Simulation summary

r2SCAN meta-GGA gives BaBi₆O₄(PO₄)₄(010) surface (P1̄) (outermost layer half a layer of O, subsurface half a layer of O, P, half a layer of O and O) a surface formation energy of 0.82 J/m². r2SCAN meta-GGA gives SrS₂(101) surface (I4/mcm) (outermost layer half a layer of Sr, subsurface S) a surface formation energy of 0.75 J/m². r2SCAN meta-GGA gives NbCoAs(210) surface (Pnma) (outermost layer As, subsurface Nb) a surface formation energy of 1.60 J/m². r2SCAN meta-GGA gives Li₂BaMg₂Si₂(101̄1) surface (R3̄m) (outermost layer Li, subsurface Si) a surface formation energy of 0.60 J/m². r2SCAN meta-GGA gives alpha-Cu₂P₂O₇(001) surface (outermost layer Cu, subsurface 2 O) a surface formation energy of 0.69 J/m². r2SCAN meta-GGA gives CuAl2-type Cr₂B(100) surface (outermost layer half a layer of B, subsurface Cr) a surface formation energy of 4.07 J/m². r2SCAN meta-GGA gives Ba(PF₆)F(001) surface (P1̄) (outermost layer half a layer of F, subsurface F and F) a surface formation energy of 0.25 J/m². r2SCAN+rVV10 gives the (110) surface of C24H22Na2O12P4 (P-1) (ending in H (out of H3C2PO) over 2 O, HO, half a plane of H, half a plane of H, HC, P, H2C2PO (out of H3C2PO) and C) a surface formation energy of 0.25 J/m².